Simulation summary

Formula & Space group & Case & Functional & Specific surface energy [J/m2] \\
\hline
Fe2Ni(110) slab & No. 139 & film thickness 3.5 Å & DFT (PBE) & 2.28 \\